Simulation summary

1. (2×1) Si(100) with one hydrogen atom chemisorbed on each atom of the surface dimers, etch step (*O)(*Si)(*SiH)SiH + H(g) → (*Si)(*SiH)SiH2 + *O• (H• breaking the Si-O back bond, from the Si side; O inserted in one of its back bonds), 1.18 nm² cell: RPBE//r2SCAN+rVV10 (remark: not checked against measurements; other bonds change too) relative energy of the product (separated reactants = 0) -0.48 eV
2. reaction Mo((CH3)3CNH)N* + H* → MoN* + (CH3)3CNH2* on Mo/N-terminated β-Mo2N(001): optB88-vdW//rev-vdW-DF2 (remark: this method puts whole depositions too far uphill) ΔE of reaction with adsorbates at infinite separation 0.78 eV
3. the reaction SiHF2* → SiHF* + F* on Mo(321): r2SCAN+rVV10//rev-vdW-DF2 (remark: not checked against measurements) ΔE of reaction with adsorbates at infinite separation -0.71 eV
4. TaBr5 + SiI3 → TaBr4 + SiBrI3 reaction with all species adsorbed on Si-terminated TaSi2(10-12): optB88-vdW//rev-vdW-DF2 (remark: this method puts whole depositions too far uphill) ΔE of reaction with adsorbates at infinite separation 0.65 eV